Relaxed structures from a DFT study of an Al vacancy near the interface of Si3N4 on the polar faces of Al0.25Ga0.75N

They can include metastable forms and reference structures, such as a clean host or a free molecule. Learned potentials proposed many of the starting structures, and made any amorphous part.

A periodic cell (Al19Ga55H21N146Si50, charge +2, net moment 1 μB), relaxed in r2SCAN:
291
Lattice="11.4786 0 0 -0.4415 11.4701 0 -0.3003 -0.2072 23.7841" pbc="T T T"
H 7.271 10.335 0.01
N 10.201 1.207 0.467
N 0.041 6.632 0.519
N 9.18 4.408 0.671
N 6.102 5.021 0.73
N 6.994 1.985 0.778
N 3.841 2.727 0.814
N 0.753 3.531 0.825
N 5.25 8.076 0.836
N 2.135 8.918 0.795
N 10.566 9.683 0.809
N 4.307 11.094 0.768
N 8.298 7.37 0.911
N 1.641 0.431 0.951
N 7.471 10.432 0.995
N 3.108 5.825 1.117
Ga 8.746 2.498 1.23
Al 0.4 1.687 1.346
Ga 1.76 7.093 1.348
Ga 10.131 7.862 1.317
Al 9.252 10.973 1.299
Ga 6.54 0.283 1.415
Ga 3.369 0.903 1.427
Ga 5.693 3.195 1.379
Ga 10.952 4.876 1.386
Ga 7.84 5.57 1.435
Al 4.835 6.304 1.391
Al 0.841 10.195 1.392
Ga 2.573 4.073 1.451
Ga 6.986 8.643 1.524
Ga 3.907 9.339 1.469
N 8.79 2.508 3.247
N 5.127 6.42 3.231
N 9.227 10.935 3.221
N 0.338 1.743 3.266
N 5.665 3.312 3.346
N 2.491 3.732 3.327
N 10.956 4.84 3.306
N 1.485 7.339 3.256
N 10.072 7.849 3.283
N 0.852 10.092 3.308
N 6.53 0.206 3.365
N 3.498 0.933 3.379
N 7.842 5.535 3.361
N 6.952 8.633 3.437
N 3.896 9.321 3.402
Ga 1.681 0.459 3.914
Ga 10.081 1.227 3.942
Ga 7.006 2.005 3.928
Ga 10.54 9.649 3.921
Ga 3.957 2.706 4.016
Ga 0.725 3.5 4
Ga 9.196 4.27 3.953
Al 6.114 5.023 3.973
Ga -0.107 6.591 4.008
Ga 8.308 7.343 3.968
Al 5.222 8.118 4.012
Al 2.153 8.922 4.013
Ga 7.462 10.442 3.963
Ga 4.358 11.137 4.032
N 1.69 0.459 5.889
N 10.09 1.218 5.894
N 6.984 1.952 5.901
N 3.902 2.732 5.944
N 0.759 3.533 5.937
N 9.252 4.291 5.903
N 6.104 5.029 5.855
N -0.049 6.553 5.944
N 8.323 7.353 5.906
N 5.185 8.124 5.888
N 2.16 8.856 5.9
N 10.532 9.646 5.876
N 7.419 10.45 5.917
N 4.369 11.115 5.984
N 2.983 5.828 6.154
Al 6.547 0.206 6.533
Ga 8.758 2.489 6.518
Al 10.972 4.795 6.542
Ga 7.877 5.55 6.498
Ga 4.821 6.323 6.529
Al 1.664 7.136 6.514
Ga 10.091 7.876 6.534
Ga 6.976 8.643 6.505
Al 3.893 9.357 6.536
Ga 9.205 10.908 6.544
Ga 3.452 0.939 6.572
Ga 0.371 1.718 6.569
Ga 5.674 3.249 6.551
Ga 2.551 3.978 6.553
Ga 0.817 10.151 6.554
N 6.534 0.204 8.437
N 10.988 4.78 8.431
N 7.823 5.542 8.433
N 1.715 7.09 8.401
N 6.941 8.616 8.447
N 3.919 9.316 8.421
N 3.42 0.985 8.533
N 0.413 1.687 8.537
N 8.756 2.491 8.458
N 5.629 3.272 8.505
N 2.604 3.979 8.513
N 4.832 6.305 8.493
N 10.1 7.901 8.473
N 0.843 10.182 8.524
N 9.21 10.904 8.493
Ga 9.192 4.299 9.035
Ga -0.055 6.591 9.04
Ga 8.308 7.349 9.017
Al 5.222 8.085 9.039
Ga 10.082 1.222 9.117
Ga 6.984 1.983 9.096
Al 3.902 2.732 9.115
Ga 0.827 3.499 9.147
Al 6.111 5.018 9.062
Ga 3.018 5.799 9.091
Ga 2.152 8.856 9.124
Ga 7.428 10.397 9.084
Ga 4.311 11.121 9.072
Al 1.714 0.441 9.179
Ga 10.554 9.683 9.192
N 8.34 7.369 10.925
N 5.208 8.073 10.924
N 3.907 2.743 11.019
N 9.191 4.301 10.957
N 6.128 4.989 10.957
N -0.02 6.63 10.958
N 7.433 10.398 11.044
N 4.263 11.034 11.012
N 1.684 0.44 11.104
N 10.068 1.284 11.061
N 7.04 1.967 11.068
N 0.816 3.482 11.149
N 2.965 5.819 11.055
N 2.178 8.79 11.087
N 10.556 9.742 11.208
Ga 10.958 4.857 11.534
Ga 6.469 0.15 11.586
Al 8.787 2.567 11.584
Ga 5.679 3.214 11.625
Ga 7.864 5.612 11.588
Ga 4.787 6.262 11.556
Ga 10.093 7.892 11.603
Ga 6.984 8.587 11.563
Al 3.926 9.255 11.613
Ga 3.473 0.939 11.722
Al 0.347 1.69 11.667
Ga 2.609 4.027 11.749
Al 1.665 7.057 11.678
Ga 9.132 11.012 11.758
Ga 0.936 10.1 11.869
H 0.225 1.52 13.248
H 3.706 1.106 13.296
N 6.114 -0.004 13.419
N 8.934 2.939 13.391
N 10.775 5.197 13.456
N 8.057 5.764 13.507
N 4.988 6.105 13.464
N 9.989 7.809 13.496
N 6.975 8.276 13.45
N 1.405 7.111 13.559
N 4.053 8.683 13.561
N 2.998 4.235 13.698
N 9.04 -0.018 13.8
N 5.596 3.13 13.752
N 1.56 9.8 13.814
H 6.58 3.369 13.936
H -0.038 4.528 13.871
Si 9.133 4.559 13.944
Si 8.391 7.411 14.012
H 4.252 9.619 13.955
Si -0.223 6.832 14.12
Si 5.485 7.626 14.05
Si 4.629 4.648 14.246
H 0.453 2.668 14.294
Si 2.382 8.326 14.325
Si 5.655 1.327 14.445
H 9.343 10.96 14.351
Si 6.979 11.16 14.48
Si 8.856 1.707 14.563
N 0.542 3.411 15.004
Si 0.894 10.593 15.104
N 7.284 1.365 15.151
Si 2.132 3.948 15.172
N 1.536 0.802 15.355
N 10.673 10.651 15.53
N 9.189 4.32 15.614
N 3.328 2.79 15.727
N 8.464 7.855 15.716
N 4.668 0.498 15.753
N 10.107 1.84 15.766
N 5.689 7.65 15.758
N 6.588 10.169 15.786
N -0.383 6.796 15.87
Si 10.604 3.465 16.038
N 4.743 4.841 15.964
N 2.809 8.04 16.013
Si -0.095 0.808 16.131
Si 3.033 1.174 16.107
H 9.029 5.118 16.215
N 1.958 5.289 16.261
Si 7.037 8.583 16.302
N 1.287 10.025 16.744
Si 9.805 7.59 16.753
Si 4.375 7.943 16.751
Si 5.28 10.873 16.775
H 6.449 2.075 16.927
Si 4.575 3.364 16.86
Si 0.49 5.771 17.017
Si 3.458 5.417 17.065
Si -0.363 10.2 17.152
N 4.242 9.594 17.37
N 11.085 4.218 17.47
Si 2.508 9.172 17.454
N 5.711 2.365 17.576
H 6.821 6.046 17.687
N 2.601 1.368 17.757
N 10.302 8.92 17.794
N -0.126 0.323 17.858
N 9.407 6.437 17.946
N 6.86 0.124 18.025
N 3.495 4.004 18.038
N 4.071 6.714 17.958
N 7.084 8.767 18.011
H 1.947 0.671 18.094
N 0.609 6.756 18.448
H 8.756 2.144 18.497
Si 7.934 5.994 18.648
Si 7.379 10.362 18.734
Si 2.673 2.73 18.79
Si 10.071 3.89 18.911
Si 5.925 1.27 19.015
N 9.655 2.21 18.97
N 8.366 4.428 19.188
Si 10.571 6.519 19.235
N 2.116 8.854 19.186
Si 10.368 0.688 19.273
N 8.985 10.677 19.353
Si 10.115 9.301 19.498
Si 6.51 8.129 19.577
Si 4.287 6.29 19.684
N 4.987 -0.066 19.803
N 1.307 3.031 19.815
Si 1.613 7.274 19.794
N 10.941 4.981 19.937
N 3.829 2.299 19.953
N 5.432 4.903 20.001
N 2.575 5.862 20.121
N 7.503 6.861 20.102
N 4.901 7.93 20.132
N 6.408 2.476 20.224
N 9.903 7.778 20.177
N 6.648 9.759 20.173
N 2.147 0.328 20.339
Si 7.125 4.039 20.283
Si 1.722 10.072 20.426
Si 1.139 4.659 20.465
N -0.021 9.892 20.451
Si 3.779 0.741 20.637
Si 4.902 3.372 20.597
Si 4.788 9.74 20.657
Si 1.131 1.596 20.9
N 10.993 0.939 20.991
H -0.382 10.703 20.97
Si 8.696 7.378 21.324
N 0.714 7.372 21.411
H 0.178 8.241 21.372
N 3.14 9.888 21.525
Si 7.267 10.099 21.772
N 8.372 0.288 22.007
N 7.359 4.316 22.018
N 4.503 3.658 22.249
N 0.797 4.837 22.185
N 9.55 6.029 22.208
N 8.208 8.749 22.181
H 7.567 0.836 22.335
N 4.078 0.95 22.315
N 5.535 10.154 22.26
Si 9.811 1.26 22.364
N 1.671 2.297 22.386
N 10.117 3.041 22.367
H 5.48 6.14 22.372
Si -0.163 6.244 22.485
Si 8.964 4.405 22.678
Si 5.781 4.748 22.766
Si 4.055 10.839 22.802
Si 3.427 2.417 22.878
Si 0.372 3.352 22.884
H 4.995 7.988 23.605
H 1.918 8.713 23.558
H 10.207 9.45 23.569
H 7.937 7.32 23.683

A periodic cell (Al19Ga55H21N146Si50, charge -3), relaxed in r2SCAN:
291
Lattice="11.4786 0 0 -0.4415 11.4701 0 -0.3003 -0.2072 23.7841" pbc="T T T"
H 7.303 10.282 0.027
N 10.202 1.194 0.471
N 0.038 6.629 0.526
N 9.169 4.41 0.681
N 6.101 5.009 0.747
N 7.001 1.972 0.773
N 3.856 2.717 0.828
N 0.742 3.525 0.833
N 2.133 8.916 0.817
N 10.573 9.678 0.843
N 4.31 11.09 0.779
N 1.645 0.429 0.937
N 3.116 5.819 0.855
N 8.305 7.366 0.939
N 5.244 8.067 0.858
N 7.479 10.411 1.012
Ga 8.74 2.504 1.264
Al 9.258 10.96 1.336
Ga 6.548 0.272 1.435
Al 0.421 1.695 1.379
Ga 5.695 3.188 1.411
Ga 10.964 4.876 1.413
Ga 1.824 7.042 1.445
Ga 10.154 7.848 1.376
Al 0.861 10.193 1.437
Ga 3.362 0.918 1.471
Ga 7.817 5.571 1.481
Al 4.756 6.286 1.485
Ga 3.898 9.32 1.497
Ga 2.624 4.164 1.553
Ga 6.963 8.612 1.573
N 5.118 6.41 3.249
N 9.228 10.935 3.244
N 0.32 1.739 3.28
N 8.79 2.504 3.265
N 10.969 4.836 3.318
N 1.545 7.291 3.275
N 10.05 7.846 3.32
N 0.858 10.141 3.345
N 6.536 0.209 3.381
N 3.517 0.92 3.404
N 5.68 3.31 3.36
N 2.535 3.839 3.363
N 7.877 5.511 3.393
N 3.898 9.316 3.419
N 6.956 8.659 3.475
Ga 1.688 0.48 3.922
Ga 10.095 1.23 3.948
Ga 6.993 2.017 3.938
Ga 10.562 9.635 3.923
Ga 3.895 2.768 3.983
Ga 0.833 3.524 3.959
Ga 9.232 4.278 3.96
Al 6.078 5.077 3.951
Ga -0.002 6.61 3.979
Ga 8.297 7.337 3.974
Al 5.206 8.039 3.994
Al 2.12 8.841 3.978
Ga 7.466 10.439 3.974
Ga 4.349 11.114 4.032
N 1.693 0.471 5.913
N 10.094 1.222 5.913
N 6.99 1.954 5.92
N 3.906 2.734 5.946
N 0.764 3.535 5.937
N 9.26 4.292 5.924
N 6.116 5.033 5.862
N 8.323 7.358 5.927
N 5.19 8.131 5.897
N 2.157 8.862 5.905
N 10.535 9.652 5.893
N 7.423 10.46 5.941
N -0.044 6.557 5.956
N 4.373 11.119 6.001
N 2.989 5.841 6.188
Al 6.545 0.211 6.529
Ga 8.762 2.499 6.512
Ga 5.662 3.267 6.523
Ga 2.577 4.066 6.482
Al 10.995 4.805 6.521
Ga 7.868 5.551 6.484
Ga 4.75 6.306 6.477
Al 1.725 7.086 6.486
Ga 10.11 7.864 6.514
Ga 6.96 8.638 6.489
Al 3.887 9.349 6.512
Ga 0.837 10.147 6.534
Ga 9.212 10.911 6.538
Ga 3.459 0.964 6.554
Ga 0.386 1.747 6.555
N 6.534 0.217 8.447
N 10.99 4.794 8.436
N 7.831 5.551 8.44
N 1.68 7.143 8.42
N 3.916 9.329 8.423
N 3.423 0.995 8.542
N 0.409 1.699 8.55
N 8.755 2.502 8.47
N 5.631 3.284 8.506
N 2.599 3.968 8.52
N 4.863 6.326 8.512
N 10.089 7.918 8.479
N 6.941 8.633 8.454
N 0.839 10.209 8.535
N 9.209 10.918 8.505
Ga 9.2 4.315 9.021
Al 6.107 5.039 9.044
Ga 3.016 5.819 8.965
Ga -0.053 6.614 9.025
Ga 8.304 7.361 9
Al 5.22 8.087 9.022
Ga 4.304 11.13 9.05
Ga 10.086 1.237 9.105
Ga 6.975 2.002 9.084
Al 3.893 2.757 9.098
Ga 0.844 3.518 9.127
Ga 2.142 8.87 9.11
Ga 7.426 10.406 9.069
Al 1.716 0.463 9.166
Ga 10.557 9.692 9.171
N 8.336 7.384 10.924
N 5.207 8.101 10.924
N 3.907 2.765 11.016
N 9.187 4.314 10.959
N 6.13 5.002 10.951
N 2.954 5.848 11
N -0.034 6.647 10.962
N 7.431 10.41 11.045
N 4.26 11.053 11.009
N 1.695 0.467 11.122
N 10.066 1.298 11.063
N 7.038 1.978 11.072
N 2.174 8.819 11.095
N 0.805 3.498 11.151
N 10.556 9.76 11.215
Ga 10.96 4.87 11.518
Ga 4.764 6.275 11.516
Ga 6.467 0.163 11.577
Al 8.781 2.581 11.574
Ga 5.674 3.238 11.623
Ga 7.855 5.624 11.574
Ga 10.089 7.906 11.595
Ga 6.977 8.598 11.555
Al 3.922 9.273 11.601
Ga 3.493 0.978 11.692
Al 0.346 1.716 11.658
Ga 2.597 4.079 11.747
Al 1.668 7.071 11.65
Ga 9.129 11.026 11.739
Ga 0.938 10.122 11.862
H 0.208 1.509 13.237
H 3.864 1.164 13.31
N 6.08 -0.028 13.408
N 8.931 2.949 13.387
N 4.987 6.115 13.437
N 10.779 5.207 13.455
N 8.063 5.776 13.5
N 1.383 7.154 13.541
N 9.98 7.825 13.496
N 6.969 8.285 13.45
N 2.935 4.276 13.644
N 4.045 8.695 13.56
N 5.561 3.153 13.717
N 9.001 0.002 13.809
N 1.565 9.834 13.824
H -0.029 4.54 13.865
Si 9.136 4.57 13.93
H 6.53 3.391 13.955
Si 8.384 7.419 14.002
Si 5.476 7.618 14.03
H 4.253 9.63 13.951
Si -0.225 6.846 14.107
Si 4.539 4.661 14.19
H 0.424 2.648 14.281
Si 2.371 8.344 14.309
Si 5.529 1.321 14.389
H 9.3 10.976 14.353
Si 6.933 11.189 14.48
Si 8.805 1.722 14.56
N 0.535 3.382 14.996
N 7.215 1.388 15.115
Si 2.157 3.899 15.103
Si 0.879 10.6 15.114
N 1.501 0.803 15.372
N 10.653 10.643 15.538
N 9.186 4.322 15.6
N 3.348 2.732 15.693
N 5.674 7.655 15.747
N 8.451 7.861 15.714
N 4.625 0.446 15.758
N 10.069 1.835 15.766
N 6.571 10.179 15.785
N 4.688 4.835 15.927
N -0.396 6.797 15.864
Si 10.599 3.455 16.019
N 2.789 8.044 16.003
Si -0.126 0.807 16.134
Si 3.001 1.173 16.137
H 9.039 5.119 16.205
N 1.932 5.253 16.235
Si 7.019 8.591 16.291
Si 9.793 7.588 16.749
Si 4.356 7.926 16.741
Si 4.519 3.343 16.818
N 1.271 10.024 16.756
Si 5.249 10.865 16.772
H 6.395 2.053 16.894
Si 3.427 5.393 17.042
Si 0.485 5.753 17
Si -0.38 10.204 17.16
N 4.23 9.571 17.379
N 11.061 4.207 17.457
Si 2.494 9.159 17.454
N 5.675 2.361 17.555
H 6.81 6.051 17.679
N 2.57 1.354 17.78
N 10.285 8.92 17.794
N -0.162 0.321 17.86
N 9.391 6.436 17.939
N 4.042 6.698 17.942
N 6.833 0.126 18.023
N 3.475 4 18.034
N 7.069 8.773 18.004
H 2.024 0.616 18.197
N 0.596 6.748 18.433
H 8.72 2.139 18.532
Si 7.918 5.993 18.645
Si 7.353 10.367 18.734
Si 2.662 2.731 18.788
Si 10.049 3.888 18.9
Si 5.884 1.286 19
N 9.634 2.207 18.971
N 8.344 4.426 19.179
Si 10.561 6.512 19.228
N 2.094 8.846 19.186
Si 10.352 0.69 19.29
N 8.963 10.677 19.354
Si 10.093 9.298 19.501
Si 6.493 8.13 19.575
Si 4.267 6.274 19.671
N 4.96 -0.067 19.792
N 1.295 3.027 19.817
Si 1.593 7.264 19.798
N 3.829 2.29 19.942
N 10.922 4.974 19.916
N 5.417 4.899 19.985
N 2.557 5.857 20.116
N 7.489 6.863 20.093
N 4.883 7.924 20.115
N 6.397 2.478 20.208
N 9.885 7.771 20.165
N 6.628 9.759 20.17
Si 7.109 4.042 20.295
N 2.13 0.323 20.354
N -0.039 9.893 20.442
Si 1.71 10.066 20.436
Si 1.111 4.649 20.477
Si 4.889 3.372 20.602
Si 3.765 0.739 20.65
Si 4.768 9.746 20.66
Si 1.118 1.599 20.918
N 10.98 0.933 20.995
H -0.397 10.711 20.957
Si 8.688 7.367 21.331
N 0.692 7.359 21.396
H 0.153 8.223 21.364
N 3.128 9.887 21.52
Si 7.248 10.104 21.777
N 8.359 0.288 22.015
N 7.345 4.316 22.018
N 4.5 3.648 22.243
N 0.757 4.825 22.171
N 9.537 6.024 22.198
N 8.197 8.753 22.152
N 5.516 10.161 22.247
N 4.067 0.949 22.316
H 7.568 0.816 22.407
Si 9.799 1.26 22.408
N 1.669 2.303 22.386
N 10.099 3.034 22.364
H 5.476 6.124 22.365
Si -0.167 6.24 22.53
Si 8.95 4.398 22.703
Si 5.759 4.744 22.807
Si 4.044 10.842 22.83
Si 3.424 2.42 22.916
Si 0.373 3.353 22.918
H 4.972 7.953 23.626
H 1.919 8.696 23.583
H 10.237 9.443 23.604
H 7.938 7.297 23.714

A periodic cell (Al19Ga55H21N146Si50, charge -2, net moment 1 μB), relaxed in r2SCAN:
291
Lattice="11.4786 0 0 -0.4415 11.4701 0 -0.3003 -0.2072 23.7841" pbc="T T T"
H 7.302 10.293 0.025
N 10.207 1.201 0.472
N 0.042 6.631 0.526
N 9.175 4.413 0.68
N 6.103 5.014 0.746
N 7.002 1.978 0.777
N 3.849 2.721 0.822
N 0.752 3.53 0.829
N 2.135 8.915 0.815
N 10.574 9.682 0.835
N 4.312 11.093 0.777
N 1.646 0.428 0.94
N 3.116 5.826 0.889
N 8.303 7.371 0.932
N 5.244 8.068 0.858
N 7.48 10.418 1.01
Ga 8.745 2.508 1.256
Al 9.26 10.964 1.328
Ga 6.55 0.276 1.431
Al 0.419 1.691 1.364
Ga 5.701 3.197 1.401
Ga 2.606 4.148 1.444
Ga 10.963 4.886 1.405
Ga 1.808 7.055 1.444
Ga 10.149 7.854 1.365
Al 0.859 10.19 1.43
Ga 3.366 0.908 1.451
Ga 7.823 5.576 1.473
Al 4.771 6.29 1.49
Ga 3.902 9.323 1.494
Ga 6.966 8.62 1.566
N 9.239 10.948 3.239
N 0.349 1.759 3.277
N 8.801 2.512 3.261
N 2.511 3.75 3.303
N 10.971 4.847 3.314
N 5.109 6.409 3.259
N 1.556 7.273 3.283
N 10.052 7.853 3.311
N 0.864 10.135 3.34
N 6.537 0.218 3.378
N 3.51 0.948 3.394
N 5.687 3.321 3.357
N 7.881 5.521 3.386
N 3.898 9.327 3.416
N 6.958 8.665 3.469
Ga 1.692 0.467 3.93
Ga 10.101 1.237 3.949
Ga 7.009 2.02 3.938
Ga 10.563 9.64 3.924
Ga 3.962 2.741 4.015
Ga 0.764 3.532 3.994
Ga 9.225 4.287 3.963
Al 6.093 5.09 3.957
Ga -0.013 6.628 3.984
Ga 8.301 7.347 3.974
Al 5.21 8.046 3.995
Al 2.127 8.837 3.981
Ga 7.469 10.445 3.974
Ga 4.354 11.121 4.032
N 1.699 0.469 5.91
N 10.101 1.226 5.907
N 6.995 1.957 5.915
N 3.909 2.739 5.948
N 0.771 3.538 5.939
N 9.264 4.294 5.921
N 6.121 5.035 5.861
N 8.328 7.361 5.923
N 5.191 8.13 5.894
N 2.162 8.856 5.902
N 10.539 9.653 5.888
N 7.427 10.462 5.935
N -0.043 6.558 5.953
N 4.375 11.123 5.994
N 2.988 5.82 6.103
Al 6.55 0.213 6.531
Ga 8.768 2.501 6.517
Ga 5.676 3.272 6.536
Ga 2.581 4.065 6.524
Al 10.993 4.811 6.532
Ga 7.872 5.556 6.49
Ga 4.745 6.303 6.473
Al 1.734 7.075 6.476
Ga 10.113 7.868 6.519
Ga 6.963 8.639 6.491
Al 3.891 9.35 6.514
Ga 0.841 10.14 6.539
Ga 9.216 10.912 6.541
Ga 3.463 0.96 6.565
Ga 0.39 1.74 6.566
N 6.538 0.217 8.444
N 10.995 4.791 8.437
N 7.834 5.552 8.44
N 1.699 7.126 8.407
N 3.922 9.329 8.419
N 3.427 0.996 8.54
N 0.415 1.698 8.548
N 8.76 2.501 8.468
N 5.635 3.283 8.507
N 2.605 3.972 8.525
N 4.855 6.321 8.499
N 10.098 7.916 8.478
N 6.945 8.631 8.452
N 0.845 10.203 8.532
N 9.214 10.917 8.502
Ga 9.203 4.315 9.027
Al 6.109 5.04 9.046
Ga 3.023 5.818 9.012
Ga -0.042 6.612 9.026
Ga 8.311 7.362 9.005
Al 5.223 8.085 9.021
Ga 10.089 1.235 9.111
Ga 6.981 2 9.09
Al 3.9 2.753 9.11
Ga 0.845 3.516 9.141
Ga 2.149 8.862 9.109
Ga 7.43 10.405 9.074
Ga 4.31 11.128 9.057
Al 1.721 0.458 9.172
Ga 10.562 9.692 9.177
N 8.342 7.383 10.925
N 5.212 8.096 10.921
N 3.911 2.762 11.019
N 9.193 4.313 10.959
N 6.133 5.001 10.95
N 2.961 5.845 11.014
N -0.025 6.645 10.959
N 7.435 10.41 11.045
N 4.264 11.051 11.01
N 1.697 0.462 11.117
N 10.071 1.296 11.063
N 7.043 1.978 11.072
N 2.179 8.814 11.09
N 0.812 3.495 11.153
N 10.561 9.758 11.214
Ga 10.965 4.87 11.523
Ga 4.774 6.274 11.529
Ga 6.47 0.163 11.582
Al 8.787 2.58 11.578
Ga 5.678 3.235 11.629
Ga 7.86 5.623 11.578
Ga 10.096 7.904 11.597
Ga 6.981 8.597 11.556
Al 3.928 9.27 11.602
Ga 3.493 0.973 11.706
Al 0.351 1.711 11.663
Al 1.672 7.07 11.659
Ga 9.133 11.024 11.746
Ga 2.604 4.071 11.761
Ga 0.944 10.118 11.865
H 0.215 1.505 13.241
H 3.824 1.148 13.308
N 6.088 -0.017 13.413
N 8.938 2.948 13.389
N 4.997 6.114 13.443
N 10.786 5.206 13.457
N 8.07 5.774 13.501
N 1.39 7.153 13.544
N 9.987 7.823 13.497
N 6.975 8.285 13.45
N 2.945 4.276 13.65
N 4.053 8.694 13.559
N 5.569 3.149 13.723
N 9.011 0 13.808
N 1.571 9.833 13.822
H -0.022 4.539 13.869
Si 9.142 4.569 13.933
H 4.259 9.629 13.95
H 6.539 3.391 13.954
Si 8.39 7.419 14.004
Si 5.483 7.618 14.034
Si -0.218 6.845 14.111
Si 4.548 4.66 14.198
H 0.433 2.649 14.286
Si 2.379 8.344 14.311
Si 5.557 1.328 14.409
H 9.31 10.974 14.354
Si 6.944 11.187 14.482
Si 8.819 1.722 14.563
N 0.543 3.384 14.999
N 7.232 1.386 15.126
Si 2.165 3.899 15.109
Si 0.887 10.601 15.113
N 1.512 0.804 15.373
N 10.662 10.645 15.537
N 9.194 4.322 15.603
N 3.358 2.734 15.699
N 8.459 7.86 15.714
N 4.639 0.451 15.763
N 10.08 1.835 15.768
N 5.682 7.655 15.75
N 6.579 10.178 15.787
N 4.698 4.836 15.934
N -0.388 6.797 15.866
Si 10.608 3.456 16.022
N 2.798 8.045 16.005
Si -0.114 0.808 16.134
Si 3.011 1.174 16.139
H 9.044 5.118 16.208
N 1.941 5.253 16.239
Si 7.028 8.59 16.293
Si 9.801 7.588 16.749
Si 4.364 7.927 16.743
Si 4.529 3.344 16.825
N 1.278 10.024 16.755
Si 5.259 10.864 16.774
H 6.408 2.058 16.902
Si 3.436 5.394 17.046
Si 0.493 5.753 17.001
Si -0.372 10.203 17.158
N 4.238 9.573 17.382
N 11.068 4.209 17.461
Si 2.502 9.162 17.453
N 5.687 2.363 17.563
H 6.813 6.05 17.683
N 2.581 1.353 17.784
N 10.293 8.919 17.795
N -0.153 0.32 17.861
N 9.397 6.436 17.94
N 4.049 6.7 17.945
N 6.846 0.124 18.025
N 3.484 4.002 18.041
N 7.077 8.771 18.006
H 2.029 0.616 18.196
N 0.603 6.748 18.437
H 8.735 2.139 18.515
Si 7.925 5.994 18.646
Si 7.363 10.364 18.734
Si 2.666 2.732 18.788
Si 10.056 3.888 18.902
Si 5.902 1.283 19.001
N 9.64 2.207 18.975
N 8.351 4.427 19.183
Si 10.566 6.513 19.227
N 2.102 8.847 19.188
Si 10.358 0.688 19.285
N 8.971 10.675 19.358
Si 10.102 9.298 19.5
Si 6.499 8.129 19.575
Si 4.273 6.277 19.671
N 4.97 -0.063 19.796
N 1.296 3.028 19.817
Si 1.6 7.266 19.797
N 10.927 4.976 19.922
N 3.82 2.297 19.957
N 5.423 4.902 19.993
N 2.563 5.859 20.12
N 7.496 6.863 20.096
N 4.89 7.925 20.118
N 6.4 2.479 20.213
N 9.894 7.772 20.168
N 6.635 9.758 20.171
Si 7.113 4.043 20.292
N 2.136 0.322 20.357
N -0.032 9.892 20.446
Si 1.716 10.065 20.435
Si 1.118 4.652 20.471
Si 3.771 0.74 20.647
Si 4.893 3.374 20.6
Si 4.777 9.745 20.658
Si 1.124 1.599 20.911
N 10.985 0.935 20.996
H -0.391 10.708 20.962
Si 8.694 7.37 21.328
N 0.7 7.363 21.402
H 0.161 8.228 21.367
N 3.136 9.886 21.522
Si 7.256 10.102 21.775
N 8.366 0.288 22.016
N 7.351 4.317 22.02
N 4.506 3.65 22.247
N 0.767 4.829 22.173
N 9.543 6.027 22.202
N 8.204 8.754 22.159
N 4.073 0.947 22.318
N 5.525 10.16 22.25
H 7.571 0.821 22.394
Si 9.806 1.26 22.395
N 1.67 2.302 22.386
N 10.106 3.037 22.369
H 5.482 6.131 22.369
Si -0.162 6.243 22.521
Si 8.954 4.405 22.698
Si 5.766 4.748 22.8
Si 4.05 10.838 22.822
Si 3.429 2.418 22.899
Si 0.37 3.353 22.902
H 4.973 7.951 23.626
H 1.919 8.691 23.581
H 10.234 9.446 23.596
H 7.937 7.307 23.706
